* a-In–Ga–Zn–O with cation ratio In:Ga:Zn = 3:2:1, Ga atom (neighbours O at 1.91, 1.91, 1.92, 1.95 and 2.01 Å; nearest metal In at 3.08 Å), no defects, quench #5: LAK ΔSCF on r2SCAN geometries (remark: not checked against measurements; a learned potential made the glass) Ga 2p core-level shift (CLS) from the mean Ga binding energy in the pristine film 0.11 eV
* hydroxylated monoclinic-phase HfO2(-111) at 2.3 terminal plus 2.3 bridging OH per nm², reaction O-H* + GeCl4 → O-GeCl3* + HCl (first ligand exchange), slab area 1.31 nm² per cell: r2SCAN+rVV10 (remark: this method missed its lab check on barriers; other bonds change too; the saddle may be that of another motion) reaction barrier measured from an intermediate 1.10 eV, ETS relative to the separated reactants -0.97 eV, reverse activation barrier from an intermediate 0.73 eV